Simulation summary

When orthorhombic AlSiCN [Pca2₁] (carriers: holes) is calculated with HSE06 (remark: or more), the HSE06-calculated hole mass mh along the highest-mass direction is 50 mₑ. We ran HSE06 on orthorhombic Mg₂Ba₆Li₄NF₁₇ [Cmmm] (carriers: holes) (remark: or more) and found that its HSE06-calculated hole mass mh along the highest-mass direction is 50 mₑ. When tetragonal BeSrPF [P4/nmm] is calculated with HSE06 (remark: or more), the HSE06-calculated hole mass mh along the highest-mass direction is 50 mₑ. When monoclinic MgPH [C2] is calculated with HSE06 (remark: or more), the HSE06-calculated hole mass mh along the highest-mass direction is 50 mₑ.